Computed values

We ran r²SCAN+D3(BJ) on monoclinic C₅Ge₂Si₅ in #8 (sheared by +2.25% between the [010] and [100] axes) and found that its density of states within about 0.4 eV of the Fermi energy is 0.120 states/eV per atom, its energy difference ΔE with respect to the unstrained lattice is 0.140 meV/atom and its shear stress τ is 0.117 GPa.
We ran RPBE on tetragonal Cs₂F₄I₂Zr in #123 (at the lattice parameters of Cs₂ZrF₄Br₂) and found that its D(E_F) is 0.421 states/eV per atom.